Computed values

ordered Hf₀.₅Zr₀.₅O₂ (P-1, no. 2), Coᵢ defect, ordered alloy; r2SCAN meta-GGA; shortest Co–O bond length, q = +4 1.77 angstrom; shortest Co–O bond length, q = +3 1.83 angstrom; shortest Co–O bond length, q = +2 1.88 angstrom; shortest Co–O bond length, q = 0 1.91 angstrom; shortest Co–O bond length, q = -1 1.89 angstrom